First-principles data

Calculations on the (132) surface of CeRu2CP (Cmcm) with r2SCAN yield an E_vac − E_F of 3.45 eV.
Calculations on a (100)-oriented surface of Ba3LaO4 (barium lanthanum oxide) (C2/m, No. 12) with r2SCAN yield an E_vac − E_F of 2.72 eV.
Calculations on the (10-13) surface of LaPd2In (P63/mmc) with r2SCAN yield an E_vac − E_F of 3.30 eV.
Calculations on a (103)-oriented surface of Zr4PdCd intermetallic (P4/mmm, No. 123) with PBEsol yield an E_vac − E_F of 4.03 eV.
Calculations on a (121)-oriented surface of Zr2Ti3Ge4 (zirconium titanium germanide) (Pnma, No. 62) with r2SCAN yield an E_vac − E_F of 4.31 eV.
Calculations on a (100)-oriented surface of La3CuSi2 (lanthanum copper silicide) (Pnma, No. 62) with r²SCAN+rVV10 yield an E_vac − E_F of 3.02 eV.
With r²SCAN+rVV10, we obtain for the (10-11) surface of Au2Sb3 (R-3m) an E_vac − E_F of 4.90 eV.
With r2SCAN, we obtain for a (112)-oriented surface of Hf2Si (hafnium silicide) (I4/mcm, No. 140) an E_vac − E_F of 3.53 eV.
Calculations on a (130)-oriented surface of Nb10C7 (niobium carbide) (C2/m, No. 12) with r2SCAN yield an E_vac − E_F of 3.20 eV.
Calculations on the (001) surface of TaRuB (Pmma) with r²SCAN+rVV10 yield an E_vac − E_F of 4.94 eV.
Calculations on a (112)-oriented surface of CoNiSi4 (cobalt nickel silicide) (P4/mmm, No. 123) (NM calculation) with LDA yield an E_vac − E_F of 5.19 eV.
When ScB2 (P6/mmm) is measured, the work function is 2.9 eV (298 K). With r2SCAN, we obtain for the (0001) surface of AlB2-type ScB2 (P6/mmm) an E_vac − E_F of 3.26 eV.
Calculations on a (001)-oriented surface of MnNi2 intermetallic (I41/amd, No. 141) with r2SCAN yield an E_vac − E_F of 4.52 eV.
Calculations on a (131)-oriented surface of Mn5Ga intermetallic (Cmmm, No. 65) with r2SCAN yield an E_vac − E_F of 4.39 eV.
Calculations on the (110) surface of Pd2ZrGa (Fm-3m) with r2SCAN yield an E_vac − E_F of 3.95 eV.
With r2SCAN, we obtain for a (201)-oriented surface of HfZr2N2 (hafnium zirconium nitride) (C2/m, No. 12) an E_vac − E_F of 2.75 eV.
With r2SCAN, we obtain for hexagonal ZrO(10-11) an E_vac − E_F of 3.14 eV.
Calculations on a (100)-oriented surface of Eu2VO4 (europium vanadium oxide) (I4/mmm, No. 139) with r2SCAN yield an E_vac − E_F of 2.28 eV.
Calculations on a (22-1)-oriented surface of LiSnTe2 (lithium tin telluride) (C2/c, No. 15) with r2SCAN yield an E_vac − E_F of 4.60 eV.
Calculations on a (201)-oriented surface of LuPt2Si (lutetium platinum silicide) (Pnma, No. 62) with PBEsol yield an E_vac − E_F of 4.32 eV.
Calculations on a (103)-oriented surface of YCo2B2 (yttrium cobalt boride) (I4/mmm, No. 139) (NM calculation) with r2SCAN yield an E_vac − E_F of 3.91 eV.
Calculations on the (100) surface of Hf3Zr2Si4 (P41212) with r2SCAN yield an E_vac − E_F of 4.06 eV.
Calculations on a (101)-oriented surface of Ti2Ni2In intermetallic (P42/mnm, No. 136) (NM calculation) with r2SCAN yield an E_vac − E_F of 4.08 eV.
Calculations on B2 IrAl(210) with PBEsol yield an E_vac − E_F of 4.61 eV.